Calculated properties

1. diamond(111), with one H on each top C atom, after replacing 13.7 H per nm² by F, removal of one surface atom as CF4(g), 0.88 nm² cell: r²SCAN+rVV10 (remark: not checked against measurements; an upper bound) removal energy (at the easiest site found, with any ligands taken from the surface) 7.68 eV
2. previously adsorbate-free (110) face of rutile-structure GeO2 in which 2 fluorine atoms take the place of each of 3.7 oxygen atoms per nm², removal of one surface atom as GeF4(g), 1.07 nm² cell: HSE06//r²SCAN+rVV10 (remark: not checked against measurements; an upper bound; sensitive to the slab's thickness) removal energy (at the easiest site found, with any ligands taken from the surface) 2.75 eV
3. Br-terminated Si(100)-(2×1), one Br per dimer atom, after substituting F for 5.1 Br per nm², removal of one surface atom as SiF2(g), 1.18 nm² cell: RPBE//r²SCAN+rVV10 (remark: not checked against measurements; an upper bound) removal energy (at the easiest site found, with any ligands taken from the surface) 3.97 eV
4. (11-20) face of 4H-SiC, initially bare, after uptake of 0.9 S per square nanometre, removal of one surface atom as SiS(g), 1.07 nm² cell: HSE06//r²SCAN+rVV10 (remark: not checked against measurements; an upper bound) removal energy (at the easiest site found, with any ligands taken from the surface) 5.07 eV
5. initially bare Au(111), after adsorbing 27.5 F per nm², removal of one surface atom as AuF3(g), 0.87 nm² cell: r²SCAN+rVV10 (remark: not checked against measurements; a rebuilt layer, which a real surface needn't reach; an upper bound) removal energy (at the easiest site found, with any ligands taken from the surface) 2.96 eV
6. initially bare Rh(111), after adsorbing 4.0 F per nm², removal of one surface atom as Rh(g), 0.75 nm² cell: r²SCAN+rVV10 (remark: not checked against measurements; an upper bound; r2SCAN+rVV10's magnetism here may be an artefact) removal energy (at the easiest site found, with any ligands taken from the surface) 6.77 eV
7. rearranged fluorinated (-111)-oriented monoclinic HfO2 surface with F, after adsorption of 6.1 × 10¹⁴ HF molecules/cm², removal of one surface atom as H2O(g), 1.31 nm² cell: RPBE//r²SCAN+rVV10 (remark: not checked against measurements; a rebuilt layer, which a real surface needn't reach; an upper bound) removal energy (at the easiest site found, with any ligands taken from the surface) 0.75 eV
8. hexagonal La2O3(0001), initially bare, with 7.5 O per nm² each replaced by 2 Cl, removal of one surface atom as LaCl3(g), 1.20 nm² cell: RPBE//r²SCAN+rVV10 (remark: not checked against measurements; a rebuilt layer, which a real surface needn't reach; an upper bound) removal energy (at the easiest site found, with any ligands taken from the surface) 2.95 eV